{"compound": "monoclinic Pt2PdNi3", "space_group": "C2", "method": "EV93", "DOS within ~0.4 eV of E_F [states/eV per atom]": 1.328, "spin polarization near the Fermi level [%]": -56.39, "maximum site-projected spin moment [μB]": 0.857}
{"compound": "trigonal Sc3NiAu2", "space_group": "P-3m1", "system": "Pt at the Au position (Pt(Au)) (site 3 of 3), with 25% platinum", "method": "DFT (LDA)", "DOS within ~0.4 eV of E_F [states/eV per atom]": 0.777}